DFT results

With GGA-PBEsol, we obtain for the band of the antisymmetric Ga-C stretch of CH3 bonded to Ga (one mode per cell) at the reacting site after the step Ga(CH3)3(g) → Ga(CH3)2* + CH3* (at two bonded surface atoms (bare Si and bare Si)) on otherwise hydrogen-terminated Si(110) surface (1.3 nm² cell) (remark: the product may have lower forms) an average interatomic distance in the bonds that stretch of 1.963 Å.